First-principles data

## HfAu2 (I4/mmm, No. 139)
OFR2 results
magnetization M: 0.0 μB/atom

## La8Co3 (R-3, No. 148)
DFT (r2SCAN) results
remark: the magnetic order is undecided
magnetization M: 0.1 μB/atom

## Sc6Ir2O (P21/c)
DFT (r2SCAN) results
magnetization M: 0.0 μB/atom

## BaMg2Ag3 (Cmcm)
DFT (r2SCAN) results
magnetization M: 0.0 μB/atom

## VAu5 (C2/m)
DFT (r2SCAN) results
magnetization M: 0.0 μB/atom

## Na2Zn2Se3 (C2/c)
hybrid DFT (HSE06) results
magnetization M: 0.0 μB/atom

## Li4MnGeO6 (C2, No. 5)
r2SCAN+U results
magnetization M: 0.0 μB/atom

## Zr4AlC3 (P63/mmc)
DFT (r2SCAN) results
magnetization M: 0.0 μB/atom

## Sr3VO6 (Cmc21, No. 36)
DFT (r2SCAN) results
magnetization M: 0.0 μB/atom

## Ti3PtC2 (P63/mmc, No. 194)
DFT (r2SCAN) results
magnetization M: 0.0 μB/atom

## Ti3GaO (Pm-3m, No. 221)
r2SCAN+rVV10 results
remark: the magnetic order is undecided
magnetization M: 0.6 μB/atom

## Cd4OS3 (P-43m, No. 215)
hybrid DFT (HSE06) results
magnetization M: 0.0 μB/atom

## L12 ZrAl3 (Pm-3m)
DFT (r2SCAN) results
magnetization M: 0.0 μB/atom

## TiGa2 (I41/amd, No. 141)
DFT (r2SCAN) results
magnetization M: 0.0 μB/atom

## CaCe2N3 (P63/mmc, No. 194)
DFT (r2SCAN) results
remark: the magnetic order is undecided
magnetization M: 0.0 μB/atom

## Pr2W2C3 (C2/m, No. 12)
DFT (r2SCAN) results
remark: 4f moments left out
magnetization M: 0.0 μB/atom

## AgSe2 (Pa-3, No. 205)
r2SCAN+rVV10 results
magnetization M: 0.0 μB/atom

## Cr2TiO5 (Cmcm, No. 63)
r2SCAN+U results
magnetization M: 0.8 μB/atom

## BiCuTe2 (P3m1, No. 156)
r2SCAN+rVV10 results
magnetization M: 0.0 μB/atom

## Rb3CuO2 (P41212, No. 92)
r2SCAN+U results
magnetization M: 0.0 μB/atom

## LiMnVO4 (P4122)
r2SCAN+U results
magnetization M: 0.0 μB/atom

## KCuMnSe3 (P21/m, No. 11)
DFT (r2SCAN) results
remark: the magnetic order is undecided
magnetization M: 0.5 μB/atom

## Ca2GeO4 (Pnma)
PBE0 results
magnetization M: 0.0 μB/atom

## normal spinel MgIn2O4
r2SCAN+rVV10 results
magnetization M: 0.0 μB/atom

## 3R-NbS2 (R3m)
r2SCAN+rVV10 results
magnetization M: 0.0 μB/atom

## NpRh4Zn3 (P4/mmm, No. 123)
DFT (r2SCAN) results
magnetization M: 0.3 μB/atom

## Hf3SiC2 (P63/mmc)
rev-vdW-DF2 results
magnetization M: 0.0 μB/atom

## Ba2LaWO6 (P4/mnc)
DFT (r2SCAN) results
remark: the magnetic order is undecided
magnetization M: 0.0 μB/atom

## TiNbB (Cmcm, No. 63)
DFT (r2SCAN) results
magnetization M: 0.0 μB/atom

## Ba2YBiO6 (R-3)
DFT (r2SCAN) results
magnetization M: 0.0 μB/atom

## Ho3O4I (Cmcm, No. 63)
DFT (r2SCAN) results
remark: 4f moments left out
magnetization M: 0.0 μB/atom

## Sc3NbP2 (Pmc21, No. 26)
DFT (r2SCAN) results
magnetization M: 0.0 μB/atom